Relaxed structures from a DFT study of an adlayer of dmap on Al/Cu-terminated η2-CuAl(001) (axes b < c < a)

They can include metastable forms and reference structures, such as a clean host or a free molecule. Learned potentials proposed many of the starting structures, and made any amorphous part.

A slab (Al72C25Cu66H60N5O5), relaxed in rev-vdW-DF2 with the first 96 atoms held:
233
Lattice="12.7364 0 0 -3.9308 11.6078 0 0 0 32.5" pbc="T T F"
Al 2.988 1.012 6
Al 9.356 1.012 6
Cu 0.957 2.48 6.026
Cu 7.325 2.48 6.026
Al 1.677 4.881 6
Al 8.045 4.881 6
Cu -0.354 6.35 6.026
Cu 6.015 6.35 6.026
Al 0.367 8.75 6
Al 6.735 8.75 6
Cu -1.664 10.219 6.026
Cu 4.704 10.219 6.026
Al 0.236 0.08 6.053
Al 6.604 0.08 6.053
Al -1.074 3.949 6.053
Al 5.294 3.949 6.053
Al -2.385 7.819 6.053
Al 3.984 7.819 6.053
Cu 3.058 3.192 7.314
Cu 9.426 3.192 7.314
Cu 1.748 7.061 7.314
Cu 8.116 7.061 7.314
Cu 0.438 10.931 7.314
Cu 6.806 10.931 7.314
Cu 5.284 1.789 7.399
Cu 11.652 1.789 7.399
Cu 3.973 5.659 7.399
Cu 10.341 5.659 7.399
Cu 2.663 9.528 7.399
Cu 9.031 9.528 7.399
Al 0.909 2.464 8.638
Al 7.277 2.464 8.638
Al -0.401 6.334 8.638
Al 5.967 6.334 8.638
Al -1.711 10.203 8.638
Al 4.657 10.203 8.638
Al 3.487 1.181 8.86
Al 9.855 1.181 8.86
Al 2.177 5.05 8.86
Al 8.545 5.05 8.86
Al 0.866 8.919 8.86
Al 7.235 8.919 8.86
Al 4.754 3.767 9.083
Al 11.123 3.767 9.083
Al 3.444 7.636 9.083
Al 9.812 7.636 9.083
Al 2.134 11.505 9.083
Al 8.502 11.505 9.083
Cu 1.69 0.572 10.321
Cu 8.059 0.572 10.321
Cu 0.38 4.442 10.321
Cu 6.748 4.442 10.321
Cu -0.93 8.311 10.321
Cu 5.438 8.311 10.321
Cu 2.605 3.039 10.406
Cu 8.974 3.039 10.406
Cu 1.295 6.908 10.406
Cu 7.663 6.908 10.406
Cu -0.015 10.777 10.406
Cu 6.353 10.777 10.406
Al 3.986 1.35 11.72
Al 10.354 1.35 11.72
Al 0.37 2.282 11.668
Al 6.738 2.282 11.668
Cu 4.707 3.75 11.694
Cu 11.075 3.75 11.694
Al 2.676 5.219 11.72
Al 9.044 5.219 11.72
Al -0.941 6.151 11.668
Al 5.427 6.151 11.668
Cu 3.397 7.62 11.694
Cu 9.765 7.62 11.694
Al 1.366 9.088 11.72
Al 7.734 9.088 11.72
Al -2.251 10.02 11.668
Al 4.117 10.02 11.668
Cu 2.086 11.489 11.694
Cu 8.455 11.489 11.694
Cu 1.75 0.593 12.982
Cu 8.119 0.593 12.982
Cu 0.44 4.462 12.982
Cu 6.808 4.462 12.982
Cu -0.87 8.331 12.982
Cu 5.498 8.331 12.982
Cu 2.666 3.059 13.067
Cu 9.034 3.059 13.067
Cu 1.355 6.928 13.067
Cu 7.723 6.928 13.067
Cu 0.045 10.798 13.067
Cu 6.413 10.798 13.067
Al 4.659 3.734 14.305
Al 11.028 3.734 14.305
Al 3.349 7.604 14.305
Al 9.717 7.604 14.305
Al 2.039 11.473 14.305
Al 8.407 11.473 14.305
Al 0.807 2.419 14.477
Al 7.179 2.474 14.529
Al -0.503 6.304 14.464
Al 4.559 10.141 14.488
Al -1.72 10.206 14.593
Al 3.461 1.208 14.722
Al 9.83 1.161 14.717
Al 2.153 5.046 14.697
Al 8.519 5.013 14.703
Al 5.977 6.328 14.66
Al 0.873 8.881 14.714
Al 7.208 8.947 14.715
Cu 10.513 5.712 16.027
Cu 1.259 0.384 16.145
Cu 7.639 0.44 16.059
Cu 11.836 1.836 16.089
Cu 5.457 1.885 16.143
Cu -0.079 4.286 16.085
Cu 4.122 5.732 16.105
Cu -1.369 8.193 16.1
Cu 2.866 9.592 16.135
Cu 9.244 9.57 16.128
Cu 5.025 8.1 16.213
Cu 6.237 4.362 16.291
Al 0.187 6.592 17.041
Al 1.52 2.616 17.061
Cu 2.029 4.999 17.131
Cu 8.43 5.022 17.144
Al 5.269 10.386 17.08
Cu 3.423 1.045 17.179
Cu 9.763 1.165 17.189
Al 7.811 2.659 17.178
Cu 7.203 8.83 17.153
Cu 0.718 9.029 17.163
Al 10.513 3.595 17.416
Al 4.091 3.598 17.539
Al 9.317 7.356 17.549
Al 2.827 7.475 17.537
Al 7.948 11.296 17.536
Al -1.409 10.308 17.55
Al 1.671 11.348 17.614
Al 6.55 6.544 17.775
H 2.022 5.359 19.159
H -0.845 5.688 19.211
O 9.947 7.229 19.21
O 5.94 0.044 19.324
H 0.322 3.615 19.271
O 2.886 7.26 19.31
O 8.067 11.432 19.279
H -0.58 2.056 19.394
H 8.664 0.197 19.539
N 10.971 3.814 19.486
H 6.465 9.378 19.53
H 2.304 0.739 19.639
O 6.517 6.532 19.56
H 5.757 2.45 19.697
N 4.19 3.88 19.663
H 6.299 4.179 19.662
H 4.757 5.888 19.745
H 0.315 9.386 19.723
N -1.621 10.258 19.694
H 3.92 0.005 19.844
C -0.503 3.086 19.771
H -1.057 8.228 19.812
H 4.882 8.559 19.773
C -1.541 5.226 19.934
C 2.627 5.99 19.877
H 9.278 9.209 19.931
H 2.245 3.097 20.015
H 8.925 3.554 20.038
H 9.039 5.581 20.034
H 9.928 2.082 20.055
C 5.571 3.469 20.071
C 9.977 6.164 20.129
C -1.068 11.547 20.132
H 3.614 1.965 20.234
C 3.958 5.275 20.161
C 5.855 8.791 20.233
C -0.682 9.198 20.151
H 3.04 10.056 20.157
C 9.914 3.153 20.291
C 3.272 2.985 20.386
C -2.947 10.069 20.383
C 2.83 11.128 20.356
C 8.849 11.281 20.427
C 8.063 0.296 20.457
H 0.635 0.596 20.578
H 7.822 1.363 20.597
C 6.541 7.48 20.615
H 7.604 7.684 20.843
H -0.322 3.075 20.863
H -0.999 5.148 20.894
H 0.867 6.737 20.892
C 1.779 6.172 21.133
H 5.674 9.42 21.117
H 2.779 0.039 21.233
H 5.645 3.489 21.172
H 4.136 5.221 21.245
H -0.61 9.224 21.254
H 4.725 11.565 21.318
H 10.117 3.295 21.369
H -2.698 9.801 21.428
H 3.305 3.219 21.467
H 11.089 0.3 21.629
H 1.496 5.201 21.572
C 10.093 6.715 21.561
H 1.092 10.735 21.622
H 7.881 5.326 21.655
H -1.675 7.217 21.695
H 7.501 10.165 21.749
C 7.962 11.159 21.674
C 2.064 11.269 21.687
H 5.769 0.735 21.811
H 4.763 7.225 21.831
H 9.296 7.435 21.787
H 2.342 6.741 21.888
C 5.847 7.052 21.942
H 3.265 8.957 21.993
H 10.041 5.897 22.293
N 6.003 5.705 22.466
C 7.372 5.275 22.624
H 8.557 11.333 22.584
H 6.198 7.805 22.694
C 2.863 9.369 22.928
N 2.814 10.821 22.859
H 7.394 4.229 22.972
H 1.85 8.924 23.089
H 7.938 5.891 23.361
H 4.194 5.808 23.534
C 5.254 5.554 23.7
H 3.513 9.053 23.758
H 6.215 0.865 24.042
H 5.311 4.511 24.048
C 2.26 11.374 24.082
H 1.205 11.055 24.259
H 5.635 6.212 24.517
H 2.86 11.045 24.945

A slab (Al72C30Cu66H72N6O6), relaxed in rev-vdW-DF2 with the first 96 atoms held:
252
Lattice="12.7364 0 0 -3.9308 11.6078 0 0 0 32.5" pbc="T T F"
Al 2.988 1.012 6
Al 9.356 1.012 6
Cu 0.957 2.48 6.026
Cu 7.325 2.48 6.026
Al 1.677 4.881 6
Al 8.045 4.881 6
Cu -0.354 6.35 6.026
Cu 6.015 6.35 6.026
Al 0.367 8.75 6
Al 6.735 8.75 6
Cu -1.664 10.219 6.026
Cu 4.704 10.219 6.026
Al 0.236 0.08 6.053
Al 6.604 0.08 6.053
Al -1.074 3.949 6.053
Al 5.294 3.949 6.053
Al -2.385 7.819 6.053
Al 3.984 7.819 6.053
Cu 3.058 3.192 7.314
Cu 9.426 3.192 7.314
Cu 1.748 7.061 7.314
Cu 8.116 7.061 7.314
Cu 0.438 10.931 7.314
Cu 6.806 10.931 7.314
Cu 5.284 1.789 7.399
Cu 11.652 1.789 7.399
Cu 3.973 5.659 7.399
Cu 10.341 5.659 7.399
Cu 2.663 9.528 7.399
Cu 9.031 9.528 7.399
Al 0.909 2.464 8.638
Al 7.277 2.464 8.638
Al -0.401 6.334 8.638
Al 5.967 6.334 8.638
Al -1.711 10.203 8.638
Al 4.657 10.203 8.638
Al 3.487 1.181 8.86
Al 9.855 1.181 8.86
Al 2.177 5.05 8.86
Al 8.545 5.05 8.86
Al 0.866 8.919 8.86
Al 7.235 8.919 8.86
Al 4.754 3.767 9.083
Al 11.123 3.767 9.083
Al 3.444 7.636 9.083
Al 9.812 7.636 9.083
Al 2.134 11.505 9.083
Al 8.502 11.505 9.083
Cu 1.69 0.572 10.321
Cu 8.059 0.572 10.321
Cu 0.38 4.442 10.321
Cu 6.748 4.442 10.321
Cu -0.93 8.311 10.321
Cu 5.438 8.311 10.321
Cu 2.605 3.039 10.406
Cu 8.974 3.039 10.406
Cu 1.295 6.908 10.406
Cu 7.663 6.908 10.406
Cu -0.015 10.777 10.406
Cu 6.353 10.777 10.406
Al 3.986 1.35 11.72
Al 10.354 1.35 11.72
Al 0.37 2.282 11.668
Al 6.738 2.282 11.668
Cu 4.707 3.75 11.694
Cu 11.075 3.75 11.694
Al 2.676 5.219 11.72
Al 9.044 5.219 11.72
Al -0.941 6.151 11.668
Al 5.427 6.151 11.668
Cu 3.397 7.62 11.694
Cu 9.765 7.62 11.694
Al 1.366 9.088 11.72
Al 7.734 9.088 11.72
Al -2.251 10.02 11.668
Al 4.117 10.02 11.668
Cu 2.086 11.489 11.694
Cu 8.455 11.489 11.694
Cu 1.75 0.593 12.982
Cu 8.119 0.593 12.982
Cu 0.44 4.462 12.982
Cu 6.808 4.462 12.982
Cu -0.87 8.331 12.982
Cu 5.498 8.331 12.982
Cu 2.666 3.059 13.067
Cu 9.034 3.059 13.067
Cu 1.355 6.928 13.067
Cu 7.723 6.928 13.067
Cu 0.045 10.798 13.067
Cu 6.413 10.798 13.067
Al 4.659 3.734 14.305
Al 11.028 3.734 14.305
Al 3.349 7.604 14.305
Al 9.717 7.604 14.305
Al 2.039 11.473 14.305
Al 8.407 11.473 14.305
Al 9.847 1.192 14.643
Al 0.873 2.491 14.63
Al 7.234 2.479 14.605
Al 5.931 6.308 14.61
Al -1.696 10.21 14.635
Al 4.687 10.184 14.649
Al 3.447 1.177 14.708
Al 2.184 5.039 14.655
Al 8.506 5.041 14.719
Al -0.399 6.289 14.668
Al 0.834 8.9 14.715
Al 7.209 8.899 14.692
Cu 9.2 9.565 16.026
Cu 7.566 0.376 16.069
Cu 11.782 1.849 16.082
Cu 5.394 1.907 16.07
Cu 10.502 5.62 16.116
Cu 4.126 5.681 16.094
Cu 2.817 9.594 16.075
Cu 1.221 0.414 16.166
Cu -1.421 8.141 16.189
Cu 4.944 8.126 16.215
Cu -0.221 4.231 16.313
Cu 6.219 4.283 16.252
Cu 9.668 0.949 17.029
Al 2.54 7.346 16.987
Al 8.991 7.295 17.018
Cu 1.9 5.003 17.059
Cu 7.06 8.883 17.134
Al 7.751 11.217 17.116
Al 1.336 11.293 17.138
Cu 3.306 1.149 17.172
Cu 8.387 4.86 17.173
Cu 0.643 8.938 17.172
Al 7.567 2.455 17.489
Al 10.268 3.302 17.527
Al 3.913 3.574 17.475
Al 1.238 2.568 17.564
Al 6.399 6.473 17.574
Al -0.133 6.484 17.673
Al 4.952 10.249 17.706
Al -1.479 10.327 17.682
O 7.193 1.786 19.072
O 0.963 2.429 19.301
O 6.357 6.586 19.331
O -0.381 6.441 19.401
O -1.847 10.119 19.381
H 5.984 4.362 19.485
H 2.571 5.614 19.474
H 4.32 6.013 19.541
H 8.822 7.995 19.473
H 0.484 9.095 19.535
O 4.918 10.36 19.452
H 10.41 0.789 19.645
N 3.907 3.956 19.563
H 3.654 8.088 19.577
N 10.226 2.912 19.659
H -0.76 4.098 19.711
H 11.959 1.7 19.77
H 5.539 2.667 19.827
H 10.453 5.006 19.826
H 1.73 7.842 19.808
C 3.542 5.342 19.912
H 3.313 1.988 20.011
C 5.286 3.711 20.021
H 8.366 3.867 20.002
H 1.635 0.389 20.136
C 10.909 1.664 20.081
C 10.973 4.09 20.14
H 8.077 5.727 20.102
H 8.589 0.841 20.199
C 7.989 1.762 20.241
H 1.325 4.264 20.158
C 0.857 8.339 20.244
H 0.223 11.574 20.238
C 1.561 3.197 20.329
C 7.375 6.559 20.32
C 8.16 7.863 20.345
C 3.075 3.003 20.357
C 8.903 2.974 20.355
H 7.461 8.717 20.356
C -0.193 7.285 20.522
C 4.096 8.388 20.54
C -1.872 11.033 20.474
H 5.096 7.947 20.575
C 4.207 9.893 20.588
H 3.195 10.354 20.595
H -1.158 7.774 20.767
H 3.487 5.436 21.014
H 8.923 10.364 21.048
C -0.474 11.28 21.041
H 5.354 3.921 21.101
H 10.856 1.588 21.183
H 11.035 4.074 21.242
H 8.794 7.916 21.24
H 1.17 8.844 21.167
H 6.286 1.012 21.364
H 3.432 3.097 21.402
H 9.138 3.14 21.424
H 1.242 5.976 21.412
H 3.476 7.986 21.354
C 7.134 1.697 21.514
C -2.828 10.449 21.528
H -0.076 10.376 21.519
H 5.705 5.989 21.572
C 1.022 2.812 21.71
C 6.749 6.293 21.713
C 0.275 6.412 21.704
H 3.433 0.478 21.791
H 6.759 2.683 21.809
H -0.067 2.913 21.758
H -2.495 9.415 21.76
H 5.985 9.894 21.791
H 5.117 11.428 21.803
H -0.429 5.567 21.853
C 4.977 10.337 21.856
H 1.274 1.773 21.975
H 9.383 5.827 21.984
H 6.729 7.244 22.292
H 11.668 0.065 22.407
H 7.745 1.324 22.35
H 1.452 3.481 22.471
N 7.416 5.245 22.487
N -2.967 11.25 22.75
C 8.766 5.629 22.872
H 2.385 9.315 22.914
H 2.639 11.085 22.897
N 0.474 7.149 22.952
H -1.513 7.839 23.008
N 4.421 9.994 23.168
C 8.394 11.325 23.214
H 2.407 6.392 23.291
H 4.525 7.84 23.343
C 2.986 10.146 23.344
H 5.624 4.593 23.379
H 9.238 4.812 23.44
H 8.779 6.545 23.51
H -1.067 10.716 23.509
H 8.006 10.342 23.573
C 6.636 4.914 23.672
C -0.78 7.348 23.66
H 6.013 8.757 23.736
C 1.444 6.494 23.815
C 4.915 8.784 23.789
C -2.106 10.822 23.842
H -1.219 6.383 24.011
H 12.251 0.429 24.052
H 1.114 5.48 24.142
H 7.118 4.087 24.214
H -2.431 9.847 24.271
H 6.533 5.774 24.372
H 2.759 10.182 24.424
H -0.62 7.991 24.538
H -2.134 11.571 24.65
H 1.61 7.103 24.717
H 4.629 8.783 24.854

A slab (Al72C30Cu66H72N6O6), relaxed in rev-vdW-DF2 with the first 96 atoms held:
252
Lattice="12.7364 0 0 -3.9308 11.6078 0 0 0 32.5" pbc="T T F"
Al 2.988 1.012 6
Al 9.356 1.012 6
Cu 0.957 2.48 6.026
Cu 7.325 2.48 6.026
Al 1.677 4.881 6
Al 8.045 4.881 6
Cu -0.354 6.35 6.026
Cu 6.015 6.35 6.026
Al 0.367 8.75 6
Al 6.735 8.75 6
Cu -1.664 10.219 6.026
Cu 4.704 10.219 6.026
Al 0.236 0.08 6.053
Al 6.604 0.08 6.053
Al -1.074 3.949 6.053
Al 5.294 3.949 6.053
Al -2.385 7.819 6.053
Al 3.984 7.819 6.053
Cu 3.058 3.192 7.314
Cu 9.426 3.192 7.314
Cu 1.748 7.061 7.314
Cu 8.116 7.061 7.314
Cu 0.438 10.931 7.314
Cu 6.806 10.931 7.314
Cu 5.284 1.789 7.399
Cu 11.652 1.789 7.399
Cu 3.973 5.659 7.399
Cu 10.341 5.659 7.399
Cu 2.663 9.528 7.399
Cu 9.031 9.528 7.399
Al 0.909 2.464 8.638
Al 7.277 2.464 8.638
Al -0.401 6.334 8.638
Al 5.967 6.334 8.638
Al -1.711 10.203 8.638
Al 4.657 10.203 8.638
Al 3.487 1.181 8.86
Al 9.855 1.181 8.86
Al 2.177 5.05 8.86
Al 8.545 5.05 8.86
Al 0.866 8.919 8.86
Al 7.235 8.919 8.86
Al 4.754 3.767 9.083
Al 11.123 3.767 9.083
Al 3.444 7.636 9.083
Al 9.812 7.636 9.083
Al 2.134 11.505 9.083
Al 8.502 11.505 9.083
Cu 1.69 0.572 10.321
Cu 8.059 0.572 10.321
Cu 0.38 4.442 10.321
Cu 6.748 4.442 10.321
Cu -0.93 8.311 10.321
Cu 5.438 8.311 10.321
Cu 2.605 3.039 10.406
Cu 8.974 3.039 10.406
Cu 1.295 6.908 10.406
Cu 7.663 6.908 10.406
Cu -0.015 10.777 10.406
Cu 6.353 10.777 10.406
Al 3.986 1.35 11.72
Al 10.354 1.35 11.72
Al 0.37 2.282 11.668
Al 6.738 2.282 11.668
Cu 4.707 3.75 11.694
Cu 11.075 3.75 11.694
Al 2.676 5.219 11.72
Al 9.044 5.219 11.72
Al -0.941 6.151 11.668
Al 5.427 6.151 11.668
Cu 3.397 7.62 11.694
Cu 9.765 7.62 11.694
Al 1.366 9.088 11.72
Al 7.734 9.088 11.72
Al -2.251 10.02 11.668
Al 4.117 10.02 11.668
Cu 2.086 11.489 11.694
Cu 8.455 11.489 11.694
Cu 1.75 0.593 12.982
Cu 8.119 0.593 12.982
Cu 0.44 4.462 12.982
Cu 6.808 4.462 12.982
Cu -0.87 8.331 12.982
Cu 5.498 8.331 12.982
Cu 2.666 3.059 13.067
Cu 9.034 3.059 13.067
Cu 1.355 6.928 13.067
Cu 7.723 6.928 13.067
Cu 0.045 10.798 13.067
Cu 6.413 10.798 13.067
Al 4.659 3.734 14.305
Al 11.028 3.734 14.305
Al 3.349 7.604 14.305
Al 9.717 7.604 14.305
Al 2.039 11.473 14.305
Al 8.407 11.473 14.305
Al 9.847 1.193 14.647
Al 0.874 2.498 14.63
Al 7.237 2.483 14.615
Al 2.193 5.046 14.634
Al 5.937 6.302 14.612
Al -1.69 10.195 14.641
Al 4.678 10.201 14.638
Al 3.455 1.179 14.701
Al 8.5 5.037 14.744
Al -0.403 6.29 14.68
Al 0.824 8.894 14.717
Al 7.207 8.897 14.693
Cu 2.805 9.591 16.043
Cu 9.195 9.558 16.02
Cu 1.227 0.416 16.136
Cu 7.552 0.385 16.087
Cu 5.405 1.902 16.088
Cu 11.782 1.85 16.085
Cu 10.492 5.622 16.138
Cu 4.129 5.681 16.088
Cu -1.429 8.119 16.226
Cu 4.943 8.14 16.17
Cu -0.224 4.231 16.32
Cu 6.219 4.283 16.268
Cu 9.664 0.948 17.034
Cu 1.921 4.972 17.025
Al 2.557 7.347 16.99
Al 8.965 7.302 17.047
Cu 7.04 8.91 17.136
Al 7.761 11.224 17.12
Al 1.325 11.269 17.134
Cu 3.309 1.138 17.156
Cu 8.361 4.892 17.22
Cu 0.648 8.917 17.184
Al 7.569 2.453 17.538
Al 10.256 3.312 17.513
Al 3.923 3.554 17.468
Al 1.246 2.551 17.567
Al 6.33 6.504 17.591
Al -0.056 6.485 17.688
Al -1.462 10.323 17.651
Al 4.892 10.25 17.673
O 7.248 1.851 19.159
O 1.019 2.357 19.307
O 6.059 6.774 19.313
O -2.001 10.192 19.304
H 5.95 4.457 19.406
H 2.428 5.5 19.423
H 4.146 6.029 19.449
O -0.003 6.298 19.426
H 2.591 8.605 19.377
O 4.724 10.325 19.405
N 3.896 3.945 19.536
H 10.37 0.783 19.607
H -0.641 3.993 19.613
H 8.421 8.22 19.595
H 11.957 1.629 19.73
N 10.279 2.912 19.654
H 10.621 4.978 19.735
C 3.425 5.311 19.845
H 5.598 2.773 19.863
H 3.415 1.952 20.046
C 5.291 3.812 19.997
H 8.475 3.964 20.019
H -2.089 7.889 19.959
H 1.928 0.467 20.133
C 10.909 1.631 20.052
C 11.108 4.056 20.074
H 1.338 4.165 20.238
H 4.027 7.924 20.214
H 0.317 11.272 20.203
C 8.028 1.874 20.335
H 7.687 5.956 20.301
C 3.208 8.652 20.292
H 8.603 0.935 20.363
C 3.129 2.965 20.367
C 1.609 3.103 20.36
C 8.986 3.058 20.389
C 6.964 6.795 20.407
H 0.332 8.102 20.391
C 7.728 8.11 20.443
H 7.021 8.953 20.398
C 3.807 10.039 20.447
H 2.996 10.797 20.421
C -1.818 11.033 20.439
C -0.17 7.129 20.565
C -1.636 7.403 20.833
H 3.375 5.425 20.944
C -0.394 10.944 20.981
H 8.864 11.047 21.035
H 5.368 4.102 21.055
H -2.184 6.48 21.069
H 2.569 8.397 21.148
H 10.865 1.531 21.154
H 11.207 4.087 21.175
H -0.126 9.916 21.267
H 3.494 3.104 21.403
H 9.262 3.239 21.447
H 8.311 8.184 21.371
H -3.028 9.555 21.439
C -2.928 10.651 21.444
H 6.303 1.25 21.512
H 1.603 6.354 21.461
H 5.153 6.392 21.527
C 7.174 1.914 21.611
C 1.099 2.66 21.732
C 0.545 6.439 21.741
C 6.209 6.59 21.746
H -1.738 8.09 21.682
H 5.498 9.544 21.652
H 0.004 2.666 21.767
H 0.157 5.402 21.834
C 4.586 10.148 21.775
H 6.833 2.929 21.854
H 4.923 11.201 21.919
H -0.272 11.602 21.858
H 1.452 1.657 22.01
H 8.754 5.88 22.202
H 6.232 7.535 22.336
H 1.982 10.365 22.395
H 7.78 1.558 22.458
H 1.458 3.368 22.498
N 6.715 5.482 22.56
H 12.068 0.581 22.837
N -2.769 11.145 22.822
C 8.064 5.732 23.045
N 0.473 7.135 23.032
N 3.885 9.641 22.953
H 2.562 7.417 23.222
H -1.08 9.927 23.235
H 4.807 4.985 23.298
H -1.593 6.78 23.327
C 2.654 10.357 23.263
C 8.676 11.437 23.429
H 8.027 10.533 23.511
H 8.416 4.866 23.627
H 2.838 11.409 23.574
C 5.816 5.218 23.675
H 8.121 6.636 23.697
C -2.05 10.198 23.668
C 1.72 6.976 23.776
H -2.63 9.256 23.82
C -0.638 6.663 23.851
H 5.671 9.048 23.892
H 1.949 5.905 23.993
H -0.524 5.587 24.123
C 4.765 9.632 24.109
H 2.132 9.846 24.085
H 6.18 4.355 24.251
H 0.019 0.229 24.444
H 5.726 6.086 24.368
H 5.083 10.659 24.412
H 1.64 7.497 24.743
H -1.872 10.648 24.657
H -0.687 7.247 24.783
H 4.25 9.171 24.966
